DFT results

- acetic acid adsorbed on α-cristobalite SiO2(101) with 2.4 OSiMe3 and 2.4 OH per nm², coverage 0.61 per nm², reacted: C3H7O2 (with CH3 from the surface, on Si): HSE06-D3//r2SCAN+rVV10 (remark: not checked against measurements; one of several forms of this termination; other products may be lower) energy change on reactive adsorption of the gas-phase molecule (negative if exothermic) -1.13 eV